Calculated properties

According to r2SCAN, Ca1 Ge1 N2 (No. 29) has a mean atomic volume of 14 Å³/atom.
According to phonons alone in PBEsol, with the spins held in order, at 300 K, Fe2 Ni1 Pd1 (No. 123) has a phonon contribution to the electrical resistivity at room temperature of 2.75 uOhm cm and a phonon-limited electron MFP at room temperature of 55.4 nm.
At the r2SCAN level, Ba2 Cu1 Y1 (No. 63) shows a net magnetization of 0.0 Bohr magnetons per atom.
According to HSE06, Be1 O4 W1 (No. 141) has a mean atomic volume of 9 Å³/atom.